Q: What does DFT (r2SCAN) give for a carbon dopant on an aluminum site paired with a carbon dopant on an oxygen site (C$_\text{Al}$–C$_\text{O}$) in alpha-alumina (charge -1, atom: C with 1 C at 1.32 Å and 3 Al at 1.94 to 2.08 Å, part of the defect)?
A: The QTAIM atomic charge of C in the ground state is -1.02 e.

Q: What does r2SCAN on rescaled PBEsol geometries give for a free-standing 1.22 nm thick (111) film of CoAl (cobalt aluminide) (space group Pm$\bar{3}$m) (15-layer slab, Al-terminated on both sides) (remark: this method missed its lab check on elements' work functions)?
A: The work function Φ is 4.69 eV.

Q: What does LAK with a full core hole on r2SCAN geometries give for an O atom (neighbours Zn at 1.94 Å (which has 4 O), Zn at 2.05 Å (4 O), In at 2.15 Å (6 O), In at 2.21 Å (5 O)) in amorphous In-Ga-Zn-O (In:Ga:Zn = 2:1:2) (sample 4, generated by quenching, no defect introduced, smeared by 1 eV, energy axis anchored to the peak position measured for ZnO) (remark: not checked against measurements; a learned potential made the glass)?
A: The O K-edge σ$_{abs}$ at peak 1 of 2 is 0.79 Mb and the O K-edge XAS peak cross-section (peak 2 of 2) is 1.07 Mb.

Q: What does rev-vdW-DF2 give for *CHCCHC → *CCHCC + *H on the Al/Ir-terminated IrAl(110) facet (remark: a much lower path may exist)?
A: The carbon-hydrogen distance in the activated complex (bond being broken) is 1.43 angstrom, the imaginary frequency of the transition state (magnitude, rigid slab) is 675 cm⁻¹, the q$_{ads}$(TS), net Bader charge is -1.05 e and the E$_{ZPE}$(TS) − E$_{ZPE}$(IS) is -0.17 eV.

Task: estimate the r2SCAN+rVV10 result for a freestanding (111)-oriented HfO$_{2}$ thin film 3 cation layers thick, cut from the ferroelectric orthorhombic Pca2_1 phase (c as the polar axis, uptake of 4 H$_{2}$O per surface in a 45 Å² cell) (remark: not checked against measurements; includes the effect of the field from its faces' net charge).
Answer: excess stress per surface in the direction of the 7.11 Å cell edge (positive values tensile) -0.65 N/m, excess stress per surface transverse to the 7.11 Å cell edge (positive values tensile) -0.31 N/m and absolute excess shear stress per surface along the 7.11 Å lattice vector 0.40 N/m

Task: estimate the B2GP-PLYP-D3(BJ)//ωB97X-D3(BJ) result for the gas-phase dissociative electron attachment e⁻ + WCp(CO) → WCp⁻ + CO (remark: not checked against measurements; a ground state's spin is unsure; spin-contaminated).
Answer: thermodynamic threshold energy at 0 K 1.56 eV

Task: estimate the DFT (r2SCAN) result for an O atom (bonded to 2 In and 2 Zn; 2.84 Å from the defect) at interstitial H (charge -1; as H on metal; nearest metals In at 1.8 Å, Zn at 2.3 Å, Zn at 2.6 Å, Zn at 2.7 Å and In at 3.2 Å) in a-InZnO (In:Zn = 1:1) (remark: such values missed their lab check; a learned potential made the glass; usually not the lowest form at this charge).
Answer: ¹⁷O quadrupolar coupling constant C_Q -2.44 MHz and electric-field-gradient (EFG) asymmetry η 0.78

Task: estimate the r2SCAN on r2SCAN+rVV10 geometries result for a Ta atom (bonded to 5 Cl, and to N of the surface) of intact adsorbed TaCl5 on bare TiN(100) (coverage 0.86 per nm²).
Answer: atoms-in-molecules (AIM) charge on Ta in the ground state 2.15 e, Ta Bader charge (core-hole state, incl. hole charge) 1.64 e and screening electrons gained by the adsorbate with the core hole (Bader count, which overstates charge transfer) 1.29

Q: What does ωB97X-D3(BJ) give for TS(MoO$_{2}$I$_{2}$ + Si$_{2}$H$_{6}$ → MoO$_{2}$(SiH$_{3}$)I + SiH$_{3}$I, gas-phase silylation) (on the S = 0 spin surface)?
A: The imaginary frequency magnitude is 118 cm⁻¹ and the Σq_Hirshfeld (atoms of reactant 1) is -0.21 e.

Task: estimate the rev-vdW-DF2 result for ring-C6 adsorbed on Al-terminated θ-CuAl2(001) (ring-C6: a ring of bare carbon atoms) (remark: the surface itself rearranges).
Answer: Δφ on adsorption at 1.46 nm² per adsorbate 0.16 eV and top harmonic vibrational frequency of the adsorbed species 1175 cm⁻¹

Q: What does optB88-vdW//rev-vdW-DF2 give for CH2NH2 adsorbed on Sc/Si-terminated ScSi(010) (axes c < a < b) (remark: the same calculation in rev-vdW-DF2 missed its lab check)?
A: The ΔE$_{f}$ (vs. CH$_{4}$(g), NH$_{3}$(g), H$_{2}$(g)) is 0.23 eV.

Task: estimate the DFT (r2SCAN) result for an O atom (bonded to 1 In and 3 Ga; 3.99 Å from the defect) at an O vacancy holding one H (charge +1; as H on metal; the missing O was bonded to 3 Ga; nearest metals Ga at 1.8 Å, Ga at 2.0 Å, Ga at 2.1 Å, Ga at 2.8 Å and Ga at 3.4 Å) in amorphous In-Ga-Zn-O (In:Ga:Zn = 1:4:1) (remark: such values missed their lab check; a learned potential made the glass).
Answer: ¹⁷O quadrupolar coupling constant C_Q 2.74 MHz and electric-field-gradient (EFG) asymmetry η 0.72

Task: estimate the PBE0-D3(BJ)//ωB97X-D3(BJ) result for the gas-phase ion-pair formation e⁻ + i-C3F7CN → CF3CFCN⁻ + CF3⁺ + e⁻ (parent molecule: heptafluoroisobutyronitrile) (remark: not checked against measurements).
Answer: thermodynamic threshold energy at 0 K 9.70 eV

Task: estimate the transition-state theory on HSE06-D3(BJ)//r2SCAN+rVV10 result for trichloro(cyclopentadienyl)hafnium adsorbed on a full inhibitor layer of (dimethylamino)trimethylsilane (bound by SiMe3(NMe2) + H* → SiC3H9* + C2H7N; 2.8 per nm²) on amorphous SiO$_{2}$ surface bearing 4.1 OH groups per nm² (1.45 nm² periodic slab model) (remark: not checked against measurements; one patch of a glass that a learned potential made; the slab has a lower form; with estimated vibrations).
Answer: common logarithm of k$_{des}$ in s⁻¹ for the molecularly adsorbed species leaving intact at 150 °C 11.3 and common logarithm of k$_{des}$ in s⁻¹ for the molecularly adsorbed species leaving intact at 250 °C 12.5

Q: What does HSE06 on r2SCAN geometries give for the P-4m2 phase of Si$_{3}$Ge with aluminum substituted for 6.25% of its germanium atoms (7.5×10²⁰ dopants per cm³) (atomically ordered alloy, neutral dopants on a regular lattice, r2SCAN cell of the dopant-free crystal, SOC off) (remark: not checked against measurements)?
A: The free-hole-to-acceptor ratio p/N$_{A}$ is 1 and the calculated bandgap of the undoped material is 0.908 eV.

Task: estimate the DFT (r2SCAN) result for interstitial bromine (Br$_\text{i}$) diffusion in Ir (iridium) (space group Fm$\bar{3}$m) (highest-lying saddle configuration for diffusion in 3D, bromine neighboured by 6 Ir, host iridium dislodged from lattice sites).
Answer: lower local-mode energy ħω_⊥ of bromine transverse to the path (frozen host) 38 meV and higher Br vibrational frequency ħω normal to the jump path in a rigid host lattice 49 meV

Task: estimate the r2SCAN-D4//PBE0-D3(BJ) result for the gas-phase reaction GeCl2(OMe2) → GeCl2 + Me2O (remark: not checked against measurements).
Answer: reaction enthalpy for bond cleavage at 298 K 64.6 kJ/mol

Q: What does r2SCAN+rVV10 give for the etch step *Ru + *F → RuF(g) (the Ru is an adatom, and takes F from the terrace) on Ru(0001) with a terrace F density of 1.0 per nm² (in-plane supercell area: 1.01 nm2) (remark: not checked against measurements; its electronic state is in doubt; the open-shell product is less sure)?
A: The E$_{des}$ (from the most stable adsorbed form found) is 5.82 eV.

Q: What does r2SCAN+rVV10//rev-vdW-DF2 give for *C$_{2}$H$_{5}$ → *CH$_{3}$ + *CH$_{2}$ on the Si-terminated (110) facet of Mo$_{3}$Si (remark: not checked against measurements)?
A: The reaction energy with each species adsorbed separately is 0.31 eV.

Task: estimate the transition-state theory with Eckart tunneling on ωB97M-V//ωB97X-D3(BJ) result for the gas-phase protolysis Pt(MeCp)(CH3)3 + HI → Pt(MeCp)(CH3)2I + CH4 (remark: this method missed its lab check on rates).
Answer: log10 k at 100 °C (high-pressure limit, k in cm³ molecule⁻¹ s⁻¹) -26.8, log10 k at 200 °C (high-pressure limit, k in cm³ molecule⁻¹ s⁻¹) -24.2, log10 k at 300 °C (high-pressure limit, k in cm³ molecule⁻¹ s⁻¹) -22.5 and log10 k at 400 °C (high-pressure limit, k in cm³ molecule⁻¹ s⁻¹) -21.2

Q: What does DFT (PBEsol) give for randomly placed Mo atoms on Ta sites in Ta$_{2}$N (ditantalum nitride) (space group P$\bar{3}$m1) (Ta-site fraction 5%, overall site fraction 3.0/100)?
A: The D$_{calc}$ is 15.5 g/cc and the volumetric strain with respect to the ideal crystal with an equal number of sites (error bar of at least 0.5 percentage points) is -0.4 %.

Q: What does hybrid DFT (HSE06) give for a manganese substitutional (Mn$_\text{Si}$) in Si (silicon) (charge -1, spin 2, about Cs symmetry, nucleus: Si with 3 Si at 2.32 to 2.36 Å and 1 Mn at 2.43 Å, 2.43 Å from the atom with the most spin, mean of 2 alike) (remark: may be spin-contaminated; the isotropic part lacks core polarization)?
A: The ²⁹Si HFC A$_{xx}$ (principal value of smallest magnitude) is 23.8 MHz, the intermediate-magnitude principal value of the ²⁹Si hyperfine tensor is 24.1 MHz and the largest-magnitude principal value of the ²⁹Si hyperfine tensor is 29.3 MHz.

Task: estimate the harmonic transition-state theory on optB88-vdW//rev-vdW-DF2 result for NiSi(111), Ni/Si-terminated: CCCC* → 2 C2* (remark: the same calculation in rev-vdW-DF2 missed its lab check on barriers; the saddle has no imaginary mode on a rigid slab).
Answer: log10 of the forward rate coefficient in s⁻¹ at 200 °C -1.9, log10 of the forward rate coefficient in s⁻¹ at 300 °C 0.9, log10 of the forward rate coefficient in s⁻¹ at 400 °C 2.8 and log10(k$_{rev}$/s⁻¹) at 300 °C, per site at unit coverages -0.9

Q: What does r2SCAN+rVV10 give for B in place of Al paired with Sc in place of Al at the 180° domain wall on (10-10) in wurtzite AlN (the zigzag inversion boundary IDB*, charge 0, defect at (0.333, 0.667, 0) and (-0.333, 0.333, -0.5) of the non-polar parent's cell, one defect per 93 Å² of wall, wall moving held flat) (remark: not checked against measurements)?
A: The largest overall uphill energy for the domain wall to get past the defect, easier of the two directions is 3.241 eV, the E$_{a}$ for domain-wall motion past the defect (overall, hard direction) is 3.387 eV and the energy barrier for moving the defect-free domain wall over the same wall area is 3.109 eV.

Task: estimate the DFT (r2SCAN) result for F interstitial in amorphous In-Ga-O (In:Ga = 1:1) (total charge -1, fluoride configuration, first shell of F: 3 In at 2.21, 2.32 and 2.39 Å) (remark: a learned potential made the glass).
Answer: ω$_{max}$ of the defect (harmonic, host fixed) 342 cm⁻¹ and Bader charge of that F -0.81 e

Task: estimate the transition-state theory on r2SCAN+rVV10 result for the reaction SiH2Cl2(g) → SiH2Cl* + Cl* (dissociative adsorption) at the two atoms of one dimer (bare Si and bare Si) on hydrogen-covered Si(001)-(2×1) surface, apart from the reaction site, with one antimony atom directly underneath that site (2.36 nm² simulation cell) (remark: this method missed its lab check on barriers).
Answer: lg(k/s⁻¹), adsorbed state → TS, at 800 °C 10.3 and lg(k/s⁻¹), adsorbed state → TS, at 1000 °C 10.6

Q: What does DFT (r2SCAN) give for Mn at the Ir/SiO$_{2}$ coincidence phase boundary, (111) plane of Ir against the O-terminated (0001) plane of α-quartz SiO$_{2}$ (solute coverage 1 atom per 0.83 nm², 13:4 coincidence cell, 13.9° rotation, SiO$_{2}$ strained -0.4% and -0.4%) (remark: this method missed its lab check; an idealized interface, with no sites tried inside the SiO2; the partner has distorted; a lower, rearranged form isn't counted; the fracture surfaces are metastable; the bare oxygen-rich face may have a lower form)?
A: The Rice-Wang embrittlement energy per solute atom, signed negative for embrittlers and positive for cohesion enhancers, solute ending up on the Ir fracture surface is 1.17 eV and the ΔW$_{sep}$ per unit area, solute staying with the Ir slab on separation is 0.23 J/m2.

Q: What does HSE06 at r2SCAN's lattice give for an aluminum dopant on an yttrium site paired with hydrogen at an interstitial site (Al$_\text{Y}$–H$_\text{i}$) in cubic yttrium oxide (space group Ia$\bar{3}$) (charge +1, C1 symmetry, local vibrational mode: the 3rd highest of 6, a bend or wag of H across its bond to O) (remark: the structure may be metastable in r2SCAN)?
A: The vibrational frequency in the harmonic approximation is 850 cm⁻¹.

Task: estimate the harmonic transition-state theory on r2SCAN+rVV10//rev-vdW-DF2 result for *SiH$_{3}$I → *SiH$_{2}$I + *H on the Co/Si-terminated CoSi(100) facet (remark: the same calculation in rev-vdW-DF2 missed its lab check on barriers; it probably has a faster way to split; the slab's lower magnetic state isn't used).
Answer: log10 of the forward rate coefficient in s⁻¹ at 200 °C 10.4, log10 of the forward rate coefficient in s⁻¹ at 300 °C 10.9, log10 of the forward rate coefficient in s⁻¹ at 400 °C 11.3, log10(k$_{rev}$/s⁻¹) at 300 °C, per site at unit coverages 7.6 and log10 of the probability of reaction per surface impingement from the gas at 300 °C 0.0

Q: What does r2SCAN+rVV10 give for the reaction Si-O + H2O → Si-OH + H-O of one molecule with one Si-O bond in amorphous MgSiO3 (at one 1.6 Å bond picked for a low transition state, with the attacked Si bonded to 4 O, and the leaving O to 1 Si and 3 Mg at angles of 116°, 118° and 139° to the bond) (remark: a learned potential made the glass; the attacked bond doesn't fully break)?
A: The calculated E$_{g}$ (Γ point, TS) is 4.14 eV and the calculated zone-centre energy gap of the cell at the product geometry is 4.15 eV.

Task: estimate the ωB97M-V/C-PCM//B3LYP-D4 result for the aqueous cleavage of the Ti-N bond of Ti(OOH)(OH)2-NHTi(OH)3 (a cluster model of titanium nitride in peroxide) by F⁻ (3 additional explicit H₂O, etchant at 1 mol L⁻¹, path starting with binding of the new group at the metal center) (remark: this method missed its lab check; the change with temperature is unreliable; the metal has fewer neighbors than in many solids, so may react far more easily than its film; the metal may hold too few waters; ωB97M-V's barriers on metals are below measured ones; forms with a further bridge, which can be much lower, were left out).
Answer: log10 of the Eyring rate constant per bond (s⁻¹) at 80 °C and 1 M etchant 6.9

Q: What does r2SCAN+rVV10 give for polar orthorhombic (Pca21) ZrO2 with Er on 6.25% of the cation sites and compensating vacancies on 1.56% of the O sites ((111) film at -2% biaxial strain, one quasi-random Zr30Er2O63 cell) (remark: not checked against measurements)?
A: The mean static dielectric constant at fixed strain is 24.3, the κ along the surface normal of the film (static, fixed strain) is 24.8, the tr(ε$_{∞}$)/3 is 4.98, the static dielectric constant along the long a axis at fixed strain is 20.2, the ε$_{22}$(0), electronic plus ionic, at fixed strain is 24.7 and the κ along the polar axis c (static, fixed strain) is 28.0.